## HgSnTeO6 (space group P-31c)
r2SCAN meta-GGA results
κ_L along the highest-κ direction at 300 K (r2SCAN, BTE): 5.26 W/(m K)
r2SCAN gain in phonon thermal conductivity at 300 K with all elements monoisotopic: 0.99 %

## orthorhombic SnGeO4 (space group Cmmm)
r2SCAN meta-GGA results
formation energy from the elements: -1.8 eV atom⁻¹